Simulation summary

1. RbCl(110) (Fm-3m) on ZnAl2O4(110) (Fd-3m): r2SCAN+rVV10 with HSE06 band edges valence-band edge of RbCl above that of ZnAl2O4 -0.0926 eV, conduction-band edge of RbCl above that of ZnAl2O4 0.160 eV
2. AgAlTe2(110) (I-42d) covered by ZrH2(101) (I4/mmm), lattice match 2: r2SCAN+rVV10 smallest cross-interface atomic separation 1.98 Å, interfacial dipole -0.412 eV